Computed values

Formula & Method & Remark & ΔH‡ (298 K, singlet path, vs. separated reactants) [kJ mol⁻¹] \\
\hline
gas-phase oxidative addition Mo(EtCp)2 + NH3 → MoH(EtCp)2(NH2) & r2SCAN-D4//ωB97X-D3(BJ) & the same calculation in ωB97M-V missed its lab check on activation energies & 48.5 \\